First-principles data

Compound	Symmetry	Case	Method	Remark	Result
Sc3As2(010) surface	Pnma, orthorhombic	3.9 Å thick film	r2SCAN meta-GGA	-	density of states within about 0.2 eV of the Fermi level 1.347 states/eV per atom
SrCaAuAg(110) surface	F-43m, cubic	10.5 Å thick film	WC	doubtful	density of states within about 0.2 eV of the Fermi level 0.752 states/eV per atom
Pd2NiF8(100) surface	C2/m, monoclinic	4.5 Å thick film	DFT (PBEsol)	not the ground state	density of states within about 0.2 eV of the Fermi level 0.865 states/eV per atom; spin polarisation near the Fermi level -27.76 %; largest spin moment on one atom 0.612 μB
AuIn2Sn2Sb(11-20) surface	R-3m, rhombohedral	10.8 Å thick film	DFT (PBEsol)	doubtful	density of states within about 0.2 eV of the Fermi level 0.533 states/eV per atom
Ta4Mo(101) surface	I4/mmm, tetragonal	9.5 Å thick film	r2SCAN meta-GGA	-	density of states within about 0.2 eV of the Fermi level 0.986 states/eV per atom
Nb5Ga3	-	(101) film, thickness ~11 Å, Ta replacing the outermost Nb atoms	HSE06 hybrid DFT	-	density of states within about 0.2 eV of the Fermi level 0.615 states/eV per atom
Fe5Ni	-	(010) film, thickness ≈ 15 Å, indexed as {110} in the underlying cubic cell, Cr substituted for the outermost Fe	r2SCAN meta-GGA	doubtful: the result may owe much to the strain of another method's geometry	density of states within about 0.2 eV of the Fermi level 0.879 states/eV per atom; spin polarisation near the Fermi level -14.66 %; largest spin moment on one atom 2.660 μB
YScSe2(11-20) surface	R3m, rhombohedral	3.8 Å thick film	r2SCAN meta-GGA	-	density of states within about 0.2 eV of the Fermi level 0.824 states/eV per atom
Pd6Au2Ag	C2/m	-	HSE12s	-	density of states within about 0.2 eV of the Fermi level 0.585 states/eV per atom
NiAl5	P-3m1	(10-10) surface, 4.9 Å film	r2SCAN meta-GGA	doubtful	density of states within about 0.2 eV of the Fermi level 0.439 states/eV per atom
double perovskite Sr2CeIrO6(010) surface	-	11.7 Å thick film	r2SCAN meta-GGA	-	density of states within about 0.2 eV of the Fermi level 0.214 states/eV per atom; spin polarisation near the Fermi level -88.41 %; largest spin moment on one atom 0.448 μB
RhPt(110) surface	I41/amd, tetragonal	6.8 Å thick film	rev-vdW-DF2	-	density of states within about 0.2 eV of the Fermi level 1.760 states/eV per atom
BaY4In5(101) surface	P4/mmm, tetragonal	11.1 Å thick film	r2SCAN meta-GGA	doubtful	density of states within about 0.2 eV of the Fermi level 0.762 states/eV per atom
Ta10W	C2/m	(001) surface, 12.3 Å film	DFT (PBEsol)	-	density of states within about 0.2 eV of the Fermi level 1.244 states/eV per atom
TiNiAl2(001) surface	Cmcm, orthorhombic	15.6 Å thick film	HSE06 hybrid DFT	-	density of states within about 0.2 eV of the Fermi level 0.368 states/eV per atom
HfPdSb(010) surface	Pnma, orthorhombic	10.9 Å thick film	MS-PBEl	-	density of states within about 0.2 eV of the Fermi level 0.550 states/eV per atom
BaMgGa3(100) surface	I-4m2, tetragonal	13.5 Å thick film	DFT (PBEsol)	-	density of states within about 0.2 eV of the Fermi level 0.457 states/eV per atom
PdCu2(001) surface	I4/mmm, tetragonal	13.4 Å thick film	TM	-	density of states within about 0.2 eV of the Fermi level 0.325 states/eV per atom
Ca2Pd6Ge3(10-10) surface	P-62m, hexagonal	6.3 Å thick film	r2SCAN+SOC	-	density of states within about 0.2 eV of the Fermi level 0.447 states/eV per atom
PdNi2B(010) surface	Cmcm, orthorhombic	8.3 Å thick film	HSE06 hybrid DFT	-	density of states within about 0.2 eV of the Fermi level 0.436 states/eV per atom
Ti5Ta(10-10) surface	P-62m, hexagonal	13.0 Å thick film	HSE06 hybrid DFT	-	density of states within about 0.2 eV of the Fermi level 0.815 states/eV per atom
IrNi	I41/amd	(100) surface, 3.6 Å film	TM	-	density of states within about 0.2 eV of the Fermi level 1.928 states/eV per atom
VPtSe3Te	Pm	sheet, 2 layers	TM	-	density of states within about 0.2 eV of the Fermi level 0.258 states/eV per atom; spin polarisation near the Fermi level 60.19 %; largest spin moment on one atom 1.181 μB
LaNi2SbN(100) surface	Cmcm, orthorhombic	7.5 Å thick film	r2SCAN meta-GGA	-	density of states within about 0.2 eV of the Fermi level 0.642 states/eV per atom